Simulation summary

Calculations on the reaction Si-O + H2 → Si-H + H-O of one molecule with one Si-O bond in organosilicate glass (SiCOH) with two methyl groups to three Si (modelled as Si27C18O45H54) (mean over 3 typical bonds) with PBE0-D3(BJ) on r2SCAN+rVV10 geometries (remark: the same calculation in r2SCAN+rVV10 missed its lab check on reaction energies; the glass is a bond-switching model) yield an energy of reaction from the separated gas molecule and glass, negative when energetically favored of 1.11 eV.

With r2SCAN+rVV10, we obtain for Ru/Rh(111) (single Ru adatom, 0.25 ML I) (remark: not checked against measurements; the adatom is metastable, as it's lower once it enters or rearranges the surface; functionals disagree on its spin; the slab's magnetism may be an artefact; the added element's arrangement is assumed) a ΔE_hop, easy direction of 0.315 eV.

Calculations on Ag_{i} in monoclinic Ga2O3 with r2SCAN yield a Bader charge on Ag for defect charge state q = +3 of 1.21 e, a Bader charge on Ag for defect charge state q = +2 of 0.85 e and a Bader charge on Ag for defect charge state q = +1 of 0.52 e.

With ωB97M-V/SMD//B3LYP-D4 with no outer waters, we obtain for [NbO(H2PO4)(OH)2(H2O)2] dissolved in water (distorted octahedral, singlet, ligand bound by 1 phosphoryl O, protonated at phosphoryl O ×2; ligand, in any protonation state: phosphate) an intrinsic atomic orbital partial charge on niobium of 1.83 e, a H2PO4 ligand group charge from intrinsic atomic orbital analysis of -0.68 e, an average intrinsic atomic orbital (IAO) charge per OH ligand of -0.39 e, an IAO charge per coordinated H2O (avg.) of 0.14 e, an IAO atomic charge of the oxido ligand of -0.66 e and a maximum hydrogen IAO charge of 0.448 e.